Simulation summary

Crystal; Space group; Theory; Remark; E_f [eV per atom]
tetragonal ordered Ga0.2Sc0.8N; I-4, #82; PET-MAD-S 1.6 (machine-learned potential); -; -1.61
triclinic MgGaAlS2Te2; P1, #1; SevenNet-0 (machine-learned potential); -; -0.80
MoCuAl2; P4/mmm; r²SCAN; -; -0.26
tetragonal Rb2MnPbS4; I-42m, #121; HSE06; not the ground state; -0.88
rhombohedral ZrTiNSe; R3m, #160; RPA@r2SCAN; doubtful: it includes the strain energy of another functional's geometry; -1.48
monoclinic ordered SrMgAg2Al0.5In1.5; Cm, #8; SOGGA; -; -0.26
tetragonal Sr3MgAg2; P4/mmm, #123; MS0; -; -0.17
MnPt5; Cmmm; r2SCAN+rVV10; doubtful: it includes the strain energy of another functional's geometry; -0.36
monoclinic ordered KCuSe0.5S0.5; C2/m, #12; r²SCAN; -; -0.83
tetragonal ZrTa2Ga4; I4/mmm, #139; LDA; doubtful: it includes the strain energy of another functional's geometry; -0.40
monoclinic CdSb2S4; C2/m, #12; r2SCAN+D3(BJ); -; -0.51
ScHfN2; R-3m; LDA; -; -2.62
monoclinic LaIn2BiTe3S; Pm, #6; r2SCAN+SOC; -; -0.77
orthorhombic ordered Ag2CdIn0.5Ga0.5; Cmmm, #65; rev-vdW-DF2; doubtful: it includes the strain energy of another functional's geometry; -0.01
hexagonal NbSe2 (niobium(IV) selenide); P63/mmc, #194; r2SCAN+D3(BJ); -; -0.97
WMo3N4; P-3m1; LDA; -; -0.79